Calculated properties

| Formula | System | Method | Remark | Log10 of the rate per bond in s⁻¹ (in equilibrium with the gas at 1 bar, 400 °C) | Log10 of the rate per bond in s⁻¹ (in equilibrium with the gas at 1 bar, 900 °C) |
|---|---|---|---|---|---|
| amorphous Si:H at 10 at.% H concentration (cell composition H12Si108) | reaction Si-H + H2O → Si-OH + H2 of one molecule with one Si-H bond, at one 1.5 Å bond picked as typical, with the attacked Si bonded to 2 H and 2 Si, and the leaving H to 1 Si | transition-state theory on r²SCAN+rVV10 | not checked against measurements; a learned potential made the glass; some cells of the glass have a lower form; no tunnelling or back reaction | -4.2 | 0.0 |